* Si diffusion along the Σ5 (001) twist grain boundary in fcc Ir: DFT-PBEsol (remark: the same calculation in r2SCAN missed its lab check) ΔE$_{seg}$ (reference: most stable solute site in bulk Ir, negative = segregation favored) -0.77 eV